Computed values

With DFT (r2SCAN), we obtain for a freestanding nanowire (growth direction [001], diameter 0.76 nm) of Ni2Si [Pnma] (30 atoms per unit cell, composition Ni20Si10) (remark: magnetic here, unlike the bulk, perhaps spuriously) a Fermi-level DOS per atom of 0.452 states/(eV atom).
Calculations on the short-circuited Cr/PbZr0.5Ti0.5O3/Cr heterostructure (tetragonal P4mm film, all layers (001)-oriented) (17 cation planes thick, ending in (Zr,Ti)O2, ordered alloy, bcc Cr strained to fit the film, abrupt single-domain model) with HSE06 band edges on the r²SCAN+rVV10 line-up (remark: this method missed its lab check; carriers spilled into the film in r2SCAN+rVV10, so barriers and fields reflect a pinned band edge, not the interface) yield an electron barrier Φe at the interface with negative bound polarization charge of 0.92 eV, an EC − EF at the interface that the polarisation points towards of 0.20 eV, a hole Schottky barrier height with polarization pointing away from the interface of 2.62 eV and a p-type SBH (polarization into the interface) of 3.35 eV.
Calculations on a Ga atom (bonded to 4 O; 2.98 Å from the defect) (the lower in coupling of 2 such) at interstitial H (charge -1; as H on metal; nearest metals Zn at 1.6 Å, Zn at 1.7 Å, Zn at 2.7 Å, Zn at 2.9 Å and Zn at 3.0 Å) in amorphous Ga-Zn oxide (Ga:Zn = 1:5) with LAK on r²SCAN geometries (remark: such values missed their lab check; a learned potential made the glass; usually not the lowest form at this charge; includes a lasting rearrangement of the glass) yield a ⁷¹Ga NMR quadrupolar coupling parameter C_Q of 6.6 MHz.
With r²SCAN+rVV10, we obtain for the band of the bend of CH bonded to two C and Ru (mixed with the C-C stretch of CH bonded to two C and Ru; the 2nd highest in wavenumber of 3 such; 3 modes per cell) at the reacting site before the step O-Ru(EtCp)* + N2H4 → O-Ru(NHNH2)* + EtCpH (earlier: Ru(EtCp)(dmpd) binds at O-H and loses dmpd as Hdmpd; dmpd = 2,4-dimethylpentadienyl) on hydroxylated (101) face of α-cristobalite SiO2 with 4.9 OH nm⁻² present as single silanols (cell area 1.6 nm²) (remark: such values missed their lab check in r2SCAN+rVV10) a harmonic frequency ω of the band's lowest-frequency mode of 1016 1/cm and an ω_harm (highest mode of the band) of 1069 1/cm.
Calculations on the gas-phase oxidative addition of H2S to Rh(Me-amd)(CO) to give RhH(Me-amd)(SH)(CO) (Me-amd: N,N'-dimethylacetamidinate) with transition-state theory with Eckart tunneling on ωB97M-V//ωB97X-D3(BJ) (remark: this method missed its lab check on rates; in ωB97M-V at 300 °C it's limited by collisions, so only an upper bound; overstated, as the saddle lies below the reactants; may be far slower at low pressure) yield a base-10 logarithm of the limiting high-pressure rate constant k∞ in cm³ molecule⁻¹ s⁻¹ at 100 °C of -9.4, a base-10 logarithm of the limiting high-pressure rate constant k∞ in cm³ molecule⁻¹ s⁻¹ at 200 °C of -9.3, a base-10 logarithm of the limiting high-pressure rate constant k∞ in cm³ molecule⁻¹ s⁻¹ at 300 °C of -9.3 and a base-10 logarithm of the limiting high-pressure rate constant k∞ in cm³ molecule⁻¹ s⁻¹ at 400 °C of -9.3.
Calculations on site-exchange disorder in Co2Si [Pnma] (long-range order parameter S = 0.51 (S = 1 fully ordered, S = 0 fully random), ferromagnetic starting moments) with DFT-PBEsol (remark: any ferromagnetism of this host is weak, and may not be real; a cell changed shape, which a film might not allow) yield a mean absolute local magnetic moment of 0.38 Bohr magnetons and a max. abs. site magnetic moment of 1.59 Bohr magnetons.
With transition-state theory on rev-vdW-DF2//r²SCAN+rVV10, we obtain for the etch step F2(g) → F (on a further Ge and a further Ge) + F (on the site's neighbour Ge), with the surface's Ge-Ge parted (the first reaction of F2 near the Ge-Ge back bond of (*Ge)2(*GeF)GeF) on Ge(100)-(2×1), with one F on each dimer atom (1.28 nm² cell) (remark: r2SCAN+rVV10 missed its lab check on barriers; another bond may react more easily) a log10(r/s⁻¹) for barrier crossing per vacant site from the gas at 1 Torr and 250 °C of 4.6 and a log10(r/s⁻¹) for barrier crossing per vacant site from the gas at 1 Torr and 600 °C of 4.2.
Calculations on a surface Al atom (bonded to 8 Al, and to F of the adsorbate; 0.3 Å above the adsorbate-free surface's top heavy atom; one of 2 alike) beside the adsorbed product of the step WF6 → WF5* + F* on adsorbate-free Al(111) (0.91 nm⁻² coverage) with PBEsol ΔSCF on r²SCAN+rVV10 geometries (remark: its lab check passed, but had no case like this; the product may have lower forms) yield a binding energy of the Al 2p3/2 photoemission line (zero at the Fermi level, calibrated using one measured line) of 72.88 eV and an aluminum 2p3/2 core-electron binding energy shift (ΔCEBE) from the same level in the substrate of 0.23 eV.
Calculations on amorphous ZrSiO4 with one added Zn atom (defect charge 0, energetically preferred site of each cell, arithmetic mean over cells) with HSE06 on r²SCAN geometries (remark: not checked against measurements; a learned potential made the glass) yield a solution energy relative to a free Zn atom of 0.41 eV.
Calculations on the etch step CH2F2(g) → CH2F (on 1 N) + F (on 1 Si), with the surface's N-Si parted (CH2F2 breaking its C-F bond) on unpassivated β-Si3N4 (10-10) surface (1.32 nm² surface cell) with rev-vdW-DF2//r²SCAN+rVV10 (remark: not checked against measurements) yield an energy change on forming the product from the separated reactants of -4.62 eV.
Calculations on gaseous Si(CH2tBu)F3 (name: trifluoro(neopentyl)silane) with binary-encounter-Bethe (BEB) theory on G0W0 levels//ωB97X-D3(BJ) (remark: not checked against measurements) yield an electron energy at the peak of the ionisation cross section of 86 eV.
With r²SCAN on PBEsol geometries, we obtain for F atoms randomly occupying interstitial sites in CuAl2 [I4/mcm] (11.9 for every 100 atomic sites of the perfect crystal) (remark: a cell changed shape, which a film might not allow) a Fermi-level DOS per atom of 0.24 states/(eV atom).
Calculations on gaseous Mo(CO)3 (name: tricarbonylmolybdenum) with binary-encounter-Bethe (BEB) theory on G0W0 levels//ωB97X-D3(BJ) (remark: not checked against measurements) yield a peak value of the total electron ionisation cross-section Q_ion of 16.1 Å² and an electron energy at the peak of the ionisation cross section of 81 eV.
With DFT (r2SCAN), we obtain for Ge at the Σ5 (210)[001] symmetric tilt grain boundary in fcc Ir (most stable site, one solute atom per 0.83 nm²) a nearest Ir neighbor distance of the Ge solute of 2.37 Å, a net atomic charge of the Ge solute (Bader) of 0.70 e and a Voronoi polyhedral volume of the Ge solute atom of 15.0 Å³.
Calculations on a Zn atom (neighbours O at 1.83, 1.86 and 1.91 Å; nearest metal Ga at 2.94 Å; 2.4 Å from the defect) at an O vacancy (charge +2; the missing O was bonded to 4 Zn; nearest metals Zn at 2.3 Å, Zn at 2.4 Å, Zn at 2.4 Å, Zn at 3.3 Å and Zn at 3.4 Å) in glassy InGaZnO4 with HSE06 on r²SCAN geometries (remark: such values missed their lab check; a learned potential made the glass) yield a zinc-67 quadrupolar coupling C_Q of 57.2 MHz and a quadrupolar asymmetry of 0.37.
Calculations on a bilayer of WSiGeN4 (N-Si-N-W-N-Ge-N from the bottom) on MoSi2N4 in AbBcBbA CaAbAaC stacking (bottom-up stacking notation, uppercase anions, strained into a commensurate 1×1 cell) with r²SCAN+rVV10 (remark: not checked against measurements) yield an energy relative to AbBcBbA BcCaCcB stacking of -0.02 meV per unit cell, a vdW gap d_vdW (atomic plane to atomic plane) of 2.987 Å, an electrostatic potential jump from the vacuum below to the vacuum above of -703.0 mV, an ω_shear (rigid layers) of 17.2 1/cm, an ω_LBM (rigid layers) of 30.8 1/cm and a transferred electron density Δn (bottom layer → top layer) of 2.94 ×10¹² cm⁻².